Computed values

## InGaCdO4 (space group R3m, #160), applied [1-100]–[11-20] shear of +2.25%
PBE+D3(BJ) results
remark: doubtful: differences from other cells or methods may come from unequal k-meshes, smearings or other settings
CBM effective mass: 0.14 m0

## CaSrHf2O6 (space group Amm2, #38)
PBE results
CBM effective mass: 0.56 m0

## Li2Sn2O5 (space group Ccc2, #37), uniaxially strained by +0.5% along [010]
PBEsol results
CBM effective mass: 0.41 m0

## Ba3Sn2TiO9 (space group P4/mmm, #123), -1.6% biaxial strain parallel to (100)
r²SCAN results
CBM effective mass: 0.73 m0

## Al2Ga6Te3Se3S2 (space group Pm, #6), at p = 4.5 GPa
r2SCAN+D3(BJ) results
CBM effective mass: 0.50 m0

## BST 50/50 (space group P4/mmm, #123), uniaxially strained by -2.4% along [110]
AM05 results
CBM effective mass: 0.54 m0

## Sc5AlN6 (space group Cm)
PBE results
CBM effective mass: 0.43 m0

## NaF (space group Pm-3m)
PBEsol results
CBM effective mass: 0.53 m0

## GaAl2P2Sb (space group Imm2, #44)
PBEsol results
CBM effective mass: 0.16 m0

## MgZnSi2O6 (space group C2/c, #15)
PBE results
CBM effective mass: 0.47 m0

## InGaS2, 2D sheet
r²SCAN results
CBM effective mass: 0.23 m0

## cubic indium digermanate, +3.6% (001) biaxial strain, out-of-plane dimension fixed
r²SCAN results
CBM effective mass: 0.17 m0

## InGaN2 (space group Cm, #8), -4.5% uniaxial deformation along [001], cell otherwise fixed
revPBE+D3(BJ) results
CBM effective mass: 0.10 m0

## W2Mo2SSe7 (space group P3m1, #156)
GFN1-xTB (tight binding) results
CBM effective mass: 0.99 m0

## scandium orthoniobate (space group I-4m2, #119)
revTPSS results
remark: doubtful
CBM effective mass: 0.45 m0

## antifluorite dilithium telluride, at p = 1.5 GPa
r2SCAN+D3(BJ) results
CBM effective mass: 0.34 m0

## orthorhombic zinc germanium dinitride (space group Pna21, #33)
rev-vdW-DF2 results
CBM effective mass: 0.17 m0

## yttrium monoaluminate (space group P3m1, #156)
PBE+D3(BJ) results
CBM effective mass: 0.39 m0

## CdBeSSe (space group Pmm2, #25)
PBEsol results
CBM effective mass: 0.18 m0

## HfPbSiGeO8 (space group Imm2, #44)
PBE results
CBM effective mass: 0.21 m0

## Mg2Cd3Te5 (space group R3m), +2% uniaxial strain along [0001], other dimensions held
PBEsol results
CBM effective mass: 0.09 m0

## BN (space group F-43m), at 6 GPa
GFN1-xTB (tight binding) results
CBM effective mass: 0.89 m0

## GeSi7C8 (space group R3m, #160), uniaxially strained by -3% along [0001]
GFN1-xTB (tight binding) results
CBM effective mass: 0.60 m0

## GaLuO3 (space group C2/m)
PBE results
CBM effective mass: 0.35 m0

## Pb2Zn2Se3Te (space group Pm, #6)
PBEsol results
CBM effective mass: 0.22 m0

## In4SeS3 (space group P3m1)
PBEsol results
CBM effective mass: 0.11 m0

## HgZn4Se4Te (space group Imm2), -1.2% biaxial strain in the (001) plane
PBEsol+D3 results
CBM effective mass: 0.07 m0

## Bi4S3Te3, 2D sheet
PBE results
CBM effective mass: 0.12 m0

## ScAgF4 (space group R-3m, #166)
optB88-vdW results
CBM effective mass: 0.65 m0

## YSc3In2N6 (space group Pmm2, #25)
PBE results
CBM effective mass: 0.39 m0

## WMoSSe3 (space group P3m1, #156), uniaxially strained by +1% along [11-20]
GFN1-xTB (tight binding) results
CBM effective mass: 0.91 m0

## Cd3ZnSe4 (space group P3m1)
PBEsol results
CBM effective mass: 0.06 m0